Computed values

DFT (r2SCAN) gives Cu on Ti's site in rutile TiO2 (space group P42/mnm) (net spin 1 μB at charge -2 and 0 μB at charge -3) (remark: depends on the cell's size; this method missed its lab check) a transition level above valence band (-2/-3) of 1.74 eV and a transition level below conduction band (-2/-3) of 0.48 eV.
RPBE//r2SCAN+rVV10 gives the reaction O-Hf(C5H5)(NMe2)2* + H2O → O-Hf(C5H5)(NMe2)(OH)* + HNMe2 (co-reactant's ligand exchange; following O-H* + HfCp(NMe2)3 → O-Hf(C5H5)(NMe2)2* + HNMe2; the grafted Hf is bonded to one O of the surface) on amorphous Ta2O5 with 4.7 OH per nm² (1.27 nm² cell) (remark: r2SCAN+rVV10 missed its lab check on barriers; a higher saddle may lie on the way; a lower path may exist; one patch of a glass that a learned potential made; other bonds change too; the barrier may be largely the molecule's release from another site; the starting surface has a lower form) a reverse barrier (from the adsorbed products) of 0.46 eV.
RPBE on r2SCAN geometries predicts that zirconium interstitial in amorphous NbN (relaxed from the largest voids, site-averaged) (remark: the same calculation in r2SCAN missed its lab check; a learned potential made the glass; other atoms move most in some hops; single hops understate the barrier to diffusion) has a barrier of the easiest single hop of 1.83 eV.
BEEF-vdW + harmonic transition-state theory on rescaled rev-vdW-DF2 geometries and vibrations predicts that outward diffusion of O at the Al/Ru-terminated RuAl(110) surface (the most weakly bound atom of an adsorbed layer of 10.5 O atoms/nm² (8 per cell), with the others left on the surface, from its most stable site up to 2.15 Å deep to that on the surface) (remark: not checked against measurements; the saddle leads to a state with another adatom moved) has a log10 of the rate constant in s⁻¹ (200 °C) of 8.7, a log10 of the rate constant in s⁻¹ (300 °C) of 9.4 and a log10 of the rate constant in s⁻¹ (400 °C) of 9.9.
r2SCAN molecular dynamics predicts that the recoil ejection of HfF5 from the surface of fluorinated monoclinic HfO2(-111), with 18.3 F per nm² (kick along the outward normal to the group HfF5 as a whole with ligands that it shared with its neighbours, which has 3 Hf-O and 7 F-Hf bonds to the surface and whose Hf lies 1.78 Å below the highest atom, 1.31 nm² cell at 0 K) (remark: not checked against measurements; may be off, as the trajectory didn't conserve energy well) has an outward kinetic energy left to the HfF4 once it has escaped (estimated after a recoil of 11.4 eV) of 0.07 eV.
r2SCAN + harmonic transition-state theory gives Ge dangling bond with two Ge and one O back bonds near the Ge(001)/Al₂O₃ interface (0.9 Å into the Ge from interface 1, the upper (001) face of Ge against Al2O3, total charge 0, reaction: Ge• + HF → Ge-F + H) (remark: one path at one site in one model; the released atom ends up bonded, not free; the products have a lower arrangement; only H's modes are counted; no tunnelling; not checked against measurements) a kinetic isotope effect on the reverse rate, hydrogen over deuterium (at 125 °C) of 2.6 and a kinetic isotope effect on the reverse rate, hydrogen over deuterium (at 400 °C) of 1.9.
PBEsol on r2SCAN+rVV10 geometries predicts that the 8-cation-layer α-Al₂O₃(011̄2) slab (corundum, R3̄c) in vacuum (indexed with a = 4.8 Å, b = 4.8 Å, c = 13.0 Å, 1 × (O → 2 Cl) per 24 Å² surface cell on each side) (remark: not checked against measurements) has a surface energy (mean of both faces, relative to the crystal and free HCl and H2O at 0 K) of 1.32 J/m2, an energy relative to the bulk α (corundum, R-3c) phase and free HCl and H2O at 0 K of 249.6 meV per cation, an energy change from the bare film (per O replaced by 2 Cl, taking up HCl and giving off H2O, negative if favorable) of -0.786 eV and a magnitude of the difference between its faces' vacuum levels of 0.01 eV.
hybrid DFT (HSE06) predicts that Au on Sn's site in rutile SnO2 (space group P42/mnm) (charge -1, spin 1, about D2h symmetry, nucleus: Au with 6 O at 2.13 to 2.16 Å, part of the defect and with the most spin) (remark: transition-metal guests' couplings missed their lab check; the ground state is unsure; the orbital term is left out, and may be large) has a principal ¹⁹⁷Au hyperfine value (smallest in size) of -139 MHz, a principal ¹⁹⁷Au hyperfine value (middle in size) of -142 MHz, a principal ¹⁹⁷Au hyperfine value (largest in size) of -147 MHz and a core-polarization part of the isotropic ¹⁹⁷Au hyperfine coupling of -93.4 MHz.